First-principles data

formula & theory & remark & thermodynamic threshold energy at 0 K [eV] \\
\hline
gas-phase dissociative electron attachment e⁻ + MgH(OMe) → Mg(OMe)⁻ + H & r2SCAN-D4//ωB97X-D3(BJ) & not checked against measurements & 1.75 \\
gas-phase dissociative ionization e⁻ + InH3(NMe3) → InH2(NMe3) + H⁺ + 2 e⁻ & B2GP-PLYP-D3(BJ)//ωB97X-D3(BJ) & not checked against measurements & 16.69 \\
the gas-phase dissociative electron attachment e⁻ + Ga(NHMe)3 → Ga(NHMe)2 + NHMe⁻ & ωB97M-V//ωB97X-D3(BJ) & not checked against measurements & 3.10 \\
gas-phase dissociative ionization e⁻ + Hf(EtCp)(NMe2)2 → Hf(NMe2)2⁺ + EtCp + 2 e⁻ & ωB97M-V//ωB97X-D3(BJ) & not checked against measurements & 10.05 \\